- amorphous InGaZnO4 cooled from the melt at 3 K/ps, O atom (bonded to 3 In and 1 Zn at 1.95 to 2.45 Å), pristine, quenched model 2: HSE06 on r2SCAN geometries (remark: such values missed their lab check; a learned potential made the glass) nuclear quadrupole coupling constant C_Q of ¹⁷O -2.75 MHz